Computed values

## nickel gold germanide Ni3AuGe6 (R-3m)
r²SCAN results
absorption of a small sphere in water (400 to 700 nm): 12 μm²/μm³
absorption of a small sphere in water (700 to 1350 nm): 4.1 μm²/μm³

## magnesium nickel silicide Mg3Ni6Si5 (Pmmn)
r²SCAN results
absorption of a small sphere in water (400 to 700 nm): 18 μm²/μm³
absorption of a small sphere in water (700 to 1350 nm): 6.3 μm²/μm³

## scandium iridium selenide Sc7Ir2Se2 (Imm2)
r²SCAN results
absorption of a small sphere in water (400 to 700 nm): 16 μm²/μm³
absorption of a small sphere in water (700 to 1350 nm): 6.3 μm²/μm³

## La3GaSn6 intermetallic (Cmmm)
r²SCAN results
absorption of a small sphere in water (400 to 700 nm): 16 μm²/μm³
absorption of a small sphere in water (700 to 1350 nm): 4.5 μm²/μm³

## barium palladium zinc antimonide Ba2Pd4ZnSb3 (P-4m2)
r²SCAN results
absorption of a small sphere in water (400 to 700 nm): 28 μm²/μm³
absorption of a small sphere in water (700 to 1350 nm): 7.6 μm²/μm³

## Sc11Ni4Al9 intermetallic (Cmmm)
r²SCAN results
absorption of a small sphere in water (400 to 700 nm): 15 μm²/μm³
absorption of a small sphere in water (700 to 1350 nm): 5.2 μm²/μm³

## Tm5Mg24 (I-43m)
r²SCAN results
absorption of a small sphere in water (400 to 700 nm): 14 μm²/μm³
absorption of a small sphere in water (700 to 1350 nm): 3.3 μm²/μm³

## ScRuCuZn intermetallic (Pmmm)
r²SCAN results
absorption of a small sphere in water (400 to 700 nm): 13 μm²/μm³
absorption of a small sphere in water (700 to 1350 nm): 4.1 μm²/μm³

## LaPtCuSi2 (I-4m2)
r²SCAN results
absorption of a small sphere in water (400 to 700 nm): 19 μm²/μm³
absorption of a small sphere in water (700 to 1350 nm): 7.9 μm²/μm³

## W2CoPt intermetallic (I4/mmm)
r²SCAN results
absorption of a small sphere in water (400 to 700 nm): 10 μm²/μm³
absorption of a small sphere in water (700 to 1350 nm): 3.4 μm²/μm³

## Y2MgTe3 (R-3c)
r²SCAN+rVV10 results
absorption of a small sphere in water (400 to 700 nm): 12 μm²/μm³
absorption of a small sphere in water (700 to 1350 nm): 14 μm²/μm³

## Ba2SrTe2 (P4/mbm)
r²SCAN+rVV10 results
absorption of a small sphere in water (400 to 700 nm): 10 μm²/μm³
absorption of a small sphere in water (700 to 1350 nm): 10 μm²/μm³